Simulation summary

SbAsSe3 (space group #14) was studied in derived from diffusion Monte Carlo on cohesion (with LDA's fixed nodes) and from the RPA on formation and cohesion (on r²SCAN's orbitals), where its RPA underestimate of E_coh equals 0.10 eV/atom.
Within derived from diffusion Monte Carlo on cohesion (with LDA's fixed nodes) and from the RPA on formation and cohesion (on r²SCAN's orbitals), Al2O3 (aluminum(III) oxide) (space group #36) is found to have a RPA underestimate of E_coh of 0.29 eV/atom.
Within derived from diffusion Monte Carlo on cohesion (with LDA's fixed nodes) and from the RPA on formation and cohesion (on r²SCAN's orbitals), Ca2Al2O5 (space group Ima2) is found to have a RPA underestimate of E_coh of 0.29 eV/atom.
Within derived from diffusion Monte Carlo on cohesion (with LDA's fixed nodes) and from the RPA on formation and cohesion (on r²SCAN's orbitals), NH4CaCl3 (space group Pmc21) is found to have a RPA underestimate of E_coh of 0.19 eV/atom.
Ca2P2S6 (space group #14) was studied in derived from diffusion Monte Carlo on cohesion (with LDA's fixed nodes) and from the RPA on formation and cohesion (on r²SCAN's orbitals), where its RPA underestimate of E_coh equals 0.18 eV/atom.
C3H6ON2 (space group #88) was studied in derived from diffusion Monte Carlo on cohesion (with LDA's fixed nodes) and from the RPA on formation and cohesion (on r²SCAN's orbitals), where its RPA underestimate of E_coh equals 0.26 eV/atom.
Mg7SiN6 (space group #72) was studied in derived from diffusion Monte Carlo on cohesion (with LDA's fixed nodes) and from the RPA on formation and cohesion (on r²SCAN's orbitals), where its RPA underestimate of E_coh equals 0.16 eV/atom.
BaCa2N2 (space group #164) was studied in derived from diffusion Monte Carlo on cohesion (with LDA's fixed nodes) and from the RPA on formation and cohesion (on r²SCAN's orbitals), where its RPA underestimate of E_coh equals 0.22 eV/atom.
CaO (burnt lime) was studied in derived from diffusion Monte Carlo on cohesion (with LDA's fixed nodes) and from the RPA on formation and cohesion (on r²SCAN's orbitals), where its RPA underestimate of E_coh equals 0.29 eV/atom.
Within derived from diffusion Monte Carlo on cohesion (with LDA's fixed nodes) and from the RPA on formation and cohesion (on r²SCAN's orbitals), Na2CN2 (sodium carbodiimide) (space group #12) is found to have a RPA underestimate of E_coh of 0.18 eV/atom.
Within derived from diffusion Monte Carlo on cohesion (with LDA's fixed nodes) and from the RPA on formation and cohesion (on r²SCAN's orbitals), As2S5 (space group P-1) is found to have a RPA underestimate of E_coh of 0.11 eV/atom.
AlSi2P (space group I-42d) was studied in derived from diffusion Monte Carlo on cohesion (with LDA's fixed nodes) and from the RPA on formation and cohesion (on r²SCAN's orbitals), where its RPA underestimate of E_coh equals 0.13 eV/atom.